Within r2SCAN + transition-state theory, F on O's site in amorphous In-Ga-Zn oxide (In:Ga:Zn = 2:1:3) (mean over sites) (remark: a learned potential made the glass; not checked against measurements; a lower hop is often missed; one hop doesn't show how mobile it is) is found to have a log10 of the lowest-barrier hop's rate per second (charge +1, F moves to another place, at 100 °C) of -12.4, a log10 of the lowest-barrier hop's rate per second (charge +1, F moves to another place, at 250 °C) of -5.3 and a log10 of the lowest-barrier hop's rate per second (charge +1, F moves to another place, at 400 °C) of -1.3.
A C dopant on an O site complexed with a Sr dopant on a Zr site in m-ZrO<sub>2</sub> (charge -1, spin 1/2, on the O site with 3 Zr at a mean 2.09 Å, about C1 symmetry, nucleus: O with 3 Zr at 2.04 to 2.16 Å, 2.73 Å from the atom with the most spin) was studied in HSE06, where its isotropic ¹⁷O hyperfine coupling a equals -8.80 MHz, its axial ¹⁷O hyperfine coupling b (A∥ = a + 2b) equals -3.95 MHz, its net spin on the atom (in its Voronoi cell) equals 0.032 electrons, its net s spin on the atom (in its PAW sphere) equals 0.001 electrons and its net p spin on the atom (in its PAW sphere) equals 0.018 electrons.